Within RPBE on r2SCAN geometries, Be_Si in NiSi (Pnma) (chemical potentials bounded by the elemental phases or spontaneous vacancy formation, competing compounds not considered) (remark: not checked against measurements) is found to have a dissolution energy of Be from bulk Be (Ni-rich) of -0.57 eV and a dissolution energy of Be from bulk Be (Si-rich) of 0.35 eV.
Interstitial Ag in TaB2 (P6/mmm) was studied in r2SCAN meta-GGA (remark: not checked against measurements; the ideal crystal is unstable in this method; it pushes an atom of B off its site), where its E_sol(Ag) vs. bulk Ag equals 9.54 eV.
Beᵢ in Ta (Im3̄m) was studied in RPBE on r2SCAN geometries (remark: not checked against measurements), where its E_sol(Be) vs. bulk Be equals 2.41 eV.
Within DD-PBE0 on r2SCAN geometries, an extra Sb atom in phosphosilicate glass with one P to eight Si (q = +1, EF = Eg/2 above the VBM, average of the lowest-energy sites of all cells) (remark: not checked against measurements; the glass is a bond-switching model) is found to have a solution energy relative to a free Sb atom of -0.16 eV.
Within PBEsol on r2SCAN geometries, La_Ru in Ru₂Al₃ (I4/mmm) (chemical potentials bounded by the elemental phases or spontaneous vacancy formation, competing compounds not considered) (remark: not checked against measurements) is found to have a dissolution energy of La from bulk La (Ru-rich) of 4.13 eV and a dissolution energy of La from bulk La (Al-rich) of 2.45 eV.
Sb_Nb in Nb (Im3̄m) was studied in optB86b-vdW on r2SCAN geometries (remark: not checked against measurements), where its E_sol(Sb) vs. bulk Sb equals -0.90 eV.
Cl bound to the Ti vacancy in TiAl (P4/mmm) (Cl coordinated by 4 Ti and 4 Al, one Al displaced from its site onto the Ti sublattice, vacancy formation energy included, Cl referenced to Cl₂ gas and removed Ti to elemental Ti) was studied in r2SCAN meta-GGA (remark: not checked against measurements; run without spin, though r2SCAN would give the crystal moments), where its E_sol (no ZPE) equals 1.57 eV and its ZPE-corrected solution energy equals 1.59 eV.
Heᵢ in TiSi (Pnma) (preferred site, He with 4 Ti and 2 Si as neighbors, referenced to gas-phase He) was studied in PBEsol on rescaled r2SCAN geometries (remark: not checked against measurements), where its E_sol (no ZPE) equals 3.67 eV and its energy of solution corrected for zero-point vibrations using r2SCAN frequencies equals 3.75 eV.
La on Rh's site in RhSi (Pnma) (rich limits set by the pure elements or spontaneous vacancies, ignoring other compounds) was studied in RPBE on r2SCAN geometries (remark: not checked against measurements), where its dissolution energy of La from bulk La (Rh-rich) equals 3.20 eV and its dissolution energy of La from bulk La (Si-rich) equals 1.62 eV.
Cl trapped at a vacancy of Co in CoSi (P213) (Cl next to 5 Si and 2 Co, including the vacancy's formation, Cl taken from HCl with release of H2, removed Co referred to the pure element) was studied in r2SCAN+rVV10 on rescaled r2SCAN geometries (remark: not checked against measurements), where its E_sol (no ZPE) equals 7.32 eV and its energy of solution corrected for zero-point vibrations using r2SCAN frequencies equals 7.32 eV.
Within RPBE on r2SCAN geometries, Co on Mo's site in Mo3Si (Pm-3n) (remark: not checked against measurements) is found to have a dissolution energy of Co with elemental bulk Co and Mo as reference states of 1.06 eV.
Within RPBE on r2SCAN geometries, Nb_Ti in Ti₂AlN (P6₃/mmc) (remark: not checked against measurements) is found to have a dissolution energy of Nb with elemental bulk Nb and Ti as reference states of 0.78 eV.
a single interstitial Rh atom in a-GeO₂ (for q = 0, averaged over cells with only the lowest-energy site of each counted) was studied in r2SCAN meta-GGA (remark: not checked against measurements; a learned potential made the glass), where its solution energy with bulk rhodium as the reference state equals 2.11 eV and its solution energy relative to a free Rh atom equals -3.29 eV.
S bound to the Zr vacancy in ZrN (Fm3̄m) (relative to the defect-free crystal, S adjacent to 1 N, H₂S as S source and H₂ as by-product, pure Zr as reservoir for the removed Zr) was studied in PBEsol on rescaled r2SCAN geometries (remark: not checked against measurements), where its E_sol (no ZPE) equals 6.41 eV and its energy of solution corrected for zero-point vibrations using r2SCAN frequencies equals 6.33 eV.
Within optB86b-vdW on r2SCAN geometries, Cr on Si's site in ZrSi2 (Cmcm) (the lowest of the inequivalent sites) (remark: not checked against measurements) is found to have a dissolution energy of Cr with elemental bulk Cr and Si as reference states of 1.66 eV.
Within r2SCAN meta-GGA, a single interstitial La atom in a-Ni₆₀Nb₄₀ (atom relaxed after insertion at the largest voids, unweighted mean over sites) (remark: not checked against measurements; a learned potential made the glass) is found to have a solution energy with bulk lanthanum as the reference state of 1.96 eV.
Na on Ni's site in Ni2Si (Pnma) (the lowest of the inequivalent sites, rich limits set by the pure elements or spontaneous vacancies, ignoring other compounds) was studied in r2SCAN meta-GGA (remark: not checked against measurements), where its dissolution energy of Na from bulk Na (Ni-rich) equals 2.66 eV and its dissolution energy of Na from bulk Na (Si-rich) equals 1.87 eV.
Within rev-vdW-DF2 on r2SCAN+rVV10 geometries, one Kr atom in vitreous LaAlO₃ (lowest-energy interstitial site of one cell, centre 2.52 Å from the nearest pristine host atom, shortest contact with the host Kr···O 2.76 Å) (remark: not checked against measurements; a learned potential made the glass) is found to have an E_sol (vs. free gas, < 0 if bound) of 1.35 eV.
One HF molecule in glassy SiO_x at x = 1.5 (Si₄₄O₆₆ structural model) (lowest-energy interstitial site of one cell, centre 2.68 Å from the nearest pristine host atom, shortest contact with the host H···O 1.73 Å) was studied in rev-vdW-DF2 on r2SCAN+rVV10 geometries (remark: not checked against measurements; the glass is a bond-switching model), where its E_sol (vs. free gas, < 0 if bound) equals -0.49 eV.
Sc_Mo in MoP (P6̄m2) (chemical potentials bounded by the elemental phases or spontaneous vacancy formation, competing compounds not considered) was studied in RPBE on r2SCAN geometries (remark: not checked against measurements), where its dissolution energy of Sc from bulk Sc (Mo-rich) equals -0.52 eV and its dissolution energy of Sc from bulk Sc (P-rich) equals -1.77 eV.
Within r2SCAN meta-GGA, Cd_Rh in RhAl (Pm3̄m) (remark: not checked against measurements; may not be converged with the cell's size) is found to have a dissolution energy of Cd with elemental bulk Cd and Rh as reference states of 3.94 eV.
Within r2SCAN meta-GGA, La_Mo in MoC (P6̄m2) (chemical potentials bounded by the elemental phases or spontaneous vacancy formation, competing compounds not considered) (remark: not checked against measurements) is found to have a dissolution energy of La from bulk La (Mo-rich) of 6.13 eV and a dissolution energy of La from bulk La (C-rich) of 5.70 eV.
Sn_N in TaN (P6̄m2) (chemical potentials bounded by the elemental phases or spontaneous vacancy formation, competing compounds not considered) was studied in RPBE on r2SCAN geometries (remark: not checked against measurements; may not be converged with the cell's size), where its dissolution energy of Sn from bulk Sn (Ta-rich) equals 9.37 eV and its dissolution energy of Sn from bulk Sn (N-rich) equals 11.26 eV.
Within optB86b-vdW on r2SCAN geometries, Nbᵢ in VN (P6̄m2) (remark: not checked against measurements; it pushes an atom of V off its site) is found to have an E_sol(Nb) vs. bulk Nb of 9.62 eV.